Computed values

With r2SCAN, we obtain for Y3Ni4Cu2 intermetallic (space group #12) (remark: metallic, and in good metals electrons carry most of the heat) a ratio of bulk modulus to shear modulus of 3.08, a longitudinal wave velocity of 4.73 km s⁻¹, a transverse sound velocity of 2.25 km s⁻¹, a Debye velocity of 2.53 km s⁻¹, a characteristic Debye temperature Θ of 293 K and a minimum lattice thermal conductivity κ_min of 0.78 W/(m K).

Calculations on Mn2Ni9Al intermetallic (space group #123) with r2SCAN yield a distance between the nearest nickel and aluminum atoms of 2.49 Å, a smallest nickel–nickel separation d_min of 2.49 Å and a distance between the nearest manganese and nickel atoms of 2.51 Å.

Calculations on Na6O(AsO4)Cl (space group #216) with r2SCAN yield a principal component of the electric field gradient at the sodium site of 2.59 ×10²¹ V/m², a Na quadrupolar asymmetry parameter ηQ of 0.28, a Na quadrupolar coupling constant CQ (absolute value) of 6.50 MHz, a highest-frequency Na NQR line of 3.29 MHz, a principal component of the electric field gradient at the arsenic site of 0.00 ×10²¹ V/m² and a principal component of the electric field gradient at the chlorine site of 0.00 ×10²¹ V/m².

With r2SCAN, we obtain for CaYCuZn intermetallic (space group #99) a DOS(EF) of 0.58 per eV per atom.

With r2SCAN, we obtain for Y2FeIn (space group P4/mmm) a mean Fe spin magnetic moment including the spin polarization it induces of 1.89 Bohr magnetons.

Calculations on nickeline (nickel arsenide) with r2SCAN yield a ρλ along the worst axis of 8.87 ×10⁻¹⁶ Ω m².

With r2SCAN, we obtain for barium copper iridium oxide (BaCuIrO5) (space group #2) a ratio of bulk modulus to shear modulus of 1.77, a longitudinal wave velocity of 3.99 km s⁻¹, a transverse sound velocity of 2.26 km s⁻¹, a Debye velocity of 2.52 km s⁻¹, a characteristic Debye temperature Θ of 318 K and a minimum lattice thermal conductivity κ_min of 0.85 W/(m K).

Calculations on titanium nickel germanide (TiNi9Ge2) (space group #123) with r2SCAN yield a R(450 nm) of 58 %, a R(550 nm) of 62 %, a R(633 nm) of 66 % and a R(650 nm) of 68 %.

Calculations on SrCoO3 (strontium cobaltite) (space group #15) with r2SCAN+U yield an effective mass of holes at an angle of 10° to [10−1] of 2.6 m₀, an effective mass of holes at an angle of 17° to [101] of 6.8 m₀ and a hole effective mass along the b axis of 10 m₀.

Calculations on RuRh5Al6 intermetallic (space group #71) with r2SCAN yield a volume per atom of 13.2 Å^3/atom.

With r2SCAN, we obtain for Mo2Rh5Ir intermetallic (space group #38) an absorption cross section per unit volume of a small sphere in water from 400 to 700 nm of 5.3 μm²/μm³ and an absorption cross section per unit volume of a small sphere in water from 700 to 1350 nm of 2.5 μm²/μm³.

Calculations on C10H16Cl4N6Pd (space group #2) with r2SCAN+rVV10 yield a C45 of 0.3 GPa, a C46 of -1.8 GPa and a C56 of 3.3 GPa.